First-principles data

When copper impurity at the (112̄4)[11̄00] symmetric tilt boundary in hexagonal close-packed ruthenium (area per solute atom of 0.65 nm²) is calculated with r2SCAN meta-GGA (remark: this method missed its lab check), the segregation energy from a substitutional site in bulk Ru (negative if bound) (most stable site) is -0.60 eV.